DFT results

At the PBE level, the (112̄0) facet of 15R-zinc sulphide (film 5.8 angstroms in thickness) shows an ionization potential (IP) of 6.15 eV. Experimentally, ZnS (phase not stated) has an ionisation energy of 7.5 eV.